{"compound": "CoMn4Pt3", "space_group": "No. 12", "method": "DFT (PBEsol)", "remark": "not the ground state", "density of states within about 0.2 eV of the Fermi energy [states/eV per atom]": 1.090, "DOS spin polarization near EF [%]": 21.40, "highest spin moment of any atom [Bohr magnetons]": 3.304}
{"compound": "Ag2Cd2InGa", "space_group": "Pm", "system": "+1.2% biaxial strain in the (001) plane", "method": "r2SCAN+D3(BJ)-ATM", "density of states within about 0.2 eV of the Fermi energy [states/eV per atom]": 0.301, "strain energy per atom [meV/atom]": 1.412, "average in-plane stress (tensile positive) [GPa]": 0.990}
{"compound": "Mo6Ti", "space_group": "No. 69", "method": "r2SCAN meta-GGA", "density of states within about 0.2 eV of the Fermi energy [states/eV per atom]": 0.670}
{"compound": "Ni5V", "space_group": "No. 65", "system": "+3% strain along the [001] axis, no transverse cell relaxation", "method": "AM05", "density of states within about 0.2 eV of the Fermi energy [states/eV per atom]": 1.113}
{"compound": "Mn2Fe3Pt2Pd", "space_group": "Pmm2", "method": "r2SCAN meta-GGA", "remark": "not the ground state; doubtful: it relaxed to a cell whose proportions differ from the given one's by over 8%", "density of states within about 0.2 eV of the Fermi energy [states/eV per atom]": 0.446, "DOS spin polarization near EF [%]": -42.80, "highest spin moment of any atom [Bohr magnetons]": 4.040}
{"compound": "ReSe4Zr", "space_group": "No. 65", "system": "constrained to the ReTiSe4 lattice", "method": "rMS-RPBEl", "density of states within about 0.2 eV of the Fermi energy [states/eV per atom]": 0.793}
{"compound": "Cr2N", "space_group": "I41/amd", "method": "HSE06 hybrid DFT", "density of states within about 0.2 eV of the Fermi energy [states/eV per atom]": 0.641}
{"compound": "MoNb3Ru2", "space_group": "No. 123", "method": "WC", "remark": "doubtful: the k-mesh, or the interpolation on it, may be too coarse", "density of states within about 0.2 eV of the Fermi energy [states/eV per atom]": 0.788}
{"compound": "AlFe3Mn2", "space_group": "No. 123", "method": "DFT (PBEsol)", "density of states within about 0.2 eV of the Fermi energy [states/eV per atom]": 1.092, "DOS spin polarization near EF [%]": 74.55, "highest spin moment of any atom [Bohr magnetons]": 1.762}
{"compound": "CoH6K2Mg", "space_group": "No. 164", "system": "P = 10 GPa", "method": "DFT (PBEsol)", "density of states within about 0.2 eV of the Fermi energy [states/eV per atom]": 0.278}
{"compound": "Cu2La3Sn4", "space_group": "No. 12", "system": "constrained to the La3Au2Sn4 lattice", "method": "DFT (PBEsol)", "density of states within about 0.2 eV of the Fermi energy [states/eV per atom]": 0.423, "GH [GPa]": 34.42, "Young's modulus E in the Hill approximation [GPa]": 84.96, "VRH Poisson's ratio": 0.234, "longitudinal acoustic velocity (polycrystalline average) [km/s]": 3.770, "speed of sound (shear waves, polycrystal) [km/s]": 2.221}
{"compound": "AlGa4La2Li3", "space_group": "No. 115", "method": "HSE06 hybrid DFT", "density of states within about 0.2 eV of the Fermi energy [states/eV per atom]": 0.413}
{"compound": "AuNb8", "space_group": "No. 139", "system": "+2% isotropic strain within the (001) plane", "method": "r2SCAN meta-GGA", "density of states within about 0.2 eV of the Fermi energy [states/eV per atom]": 0.856, "strain energy per atom [meV/atom]": 11.17, "average in-plane stress (tensile positive) [GPa]": 4.782}
{"compound": "MgLa2CoAg", "space_group": "P4/mmm", "method": "mBEEF", "density of states within about 0.2 eV of the Fermi energy [states/eV per atom]": 0.621}
{"compound": "Mg2PtPd3", "space_group": "Cmmm", "system": "+2.25% biaxial strain in the (001) plane", "method": "r2SCAN+SOC", "density of states within about 0.2 eV of the Fermi energy [states/eV per atom]": 0.404, "strain energy per atom [meV/atom]": 4.585, "average in-plane stress (tensile positive) [GPa]": 1.975}
{"compound": "Ir3La4Zn", "space_group": "No. 25", "system": "uniaxial [100] strain of +4.5%", "method": "DFT (PBEsol)", "density of states within about 0.2 eV of the Fermi energy [states/eV per atom]": 0.661, "strain energy per atom [meV/atom]": 8.410, "longitudinal stress in uniaxial tension (+) or compression (−) [GPa]": 2.496}